PBEsol gives Sr2AsVO6 in P4/mmm a density of states within about 0.2 eV of the Fermi energy of 0.250 states/eV per atom, a spin polarization ratio near the Fermi energy of 63.25 % and a max. atomic spin moment m_s of 0.841 μ_B.

PBE+D3(BJ) gives Ge3S4Se2 in P-3m1 a density of states within about 0.2 eV of the Fermi energy of 0.141 states/eV per atom, a Voigt–Reuss–Hill shear modulus of 23.04 GPa, an E_VRH of 58.05 GPa, a c11 of 134.6 GPa, a c12 of 47.76 GPa and a c13 of 13.53 GPa.

LDA gives FeBN2 in P-3m1 (at 4 GPa) a density of states within about 0.2 eV of the Fermi energy of 0.456 states/eV per atom.

optB88-vdW gives Ga2Ta3 in P4/mbm a density of states within about 0.2 eV of the Fermi energy of 0.344 states/eV per atom.

optB88-vdW gives AgCo in P3m1 (-1% biaxial strain in the (0001) plane) a density of states within about 0.2 eV of the Fermi energy of 0.601 states/eV per atom, a Fermi velocity averaged over the Fermi surface of 4.653 10⁵ m/s, a spin polarization ratio near the Fermi energy of -49.75 % and a max. atomic spin moment m_s of 1.658 μ_B.

PBEsol predicts that WVCN in Pm (on the lattice of WNbCN) has a density of states within about 0.2 eV of the Fermi energy of 0.734 states/eV per atom.

LDA+SOC predicts that 1T-TiSe2 in P-3m1 (-0.8% biaxial strain in the (0001) plane) has a density of states within about 0.2 eV of the Fermi energy of 0.332 states/eV per atom and a Fermi velocity averaged over the Fermi surface of 4.303 10⁵ m/s.

PBE+D3(BJ) gives TaSnSe4 in P-3m1 (+3% biaxial strain in the (0001) plane) a density of states within about 0.2 eV of the Fermi energy of 0.396 states/eV per atom, an E_strain of 18.24 meV per atom and a mean in-plane stress σ_∥ (positive = tensile) of 3.939 GPa.

LAK gives RuNiAl2 in P4/mmm (-1% biaxial strain in the (110) plane) a density of states within about 0.2 eV of the Fermi energy of 0.325 states/eV per atom and a Fermi velocity averaged over the Fermi surface of 5.580 10⁵ m/s.

PBEsol gives In2NP in P-6m2 (remark: doubtful) a density of states within about 0.2 eV of the Fermi energy of 0.178 states/eV per atom.

PBE gives a nanosheet of MoS4Ta a density of states within about 0.2 eV of the Fermi energy of 0.444 states/eV per atom.

optB88-vdW predicts that CoFe2Ni2Pd3 in Pmmm has a density of states within about 0.2 eV of the Fermi energy of 0.611 states/eV per atom, a spin polarization ratio near the Fermi energy of -57.44 % and a max. atomic spin moment m_s of 2.991 μ_B.

r²SCAN predicts that BiNiO3 in R3c has a density of states within about 0.2 eV of the Fermi energy of 0.407 states/eV per atom.

PBE gives Sr5Cd4Al in P4/mmm a density of states within about 0.2 eV of the Fermi energy of 0.670 states/eV per atom.

PBE gives GaGe2SbTe5 in P3m1 (-1.6% biaxial strain in the (0001) plane) a density of states within about 0.2 eV of the Fermi energy of 0.320 states/eV per atom.

RPBE predicts that fcc Ca in Fm-3m (-1% uniaxial strain along [001]) has a density of states within about 0.2 eV of the Fermi energy of 1.317 states/eV per atom, an E_strain of 0.106 meV per atom and a uniaxial stress (tension positive) of -0.078 GPa.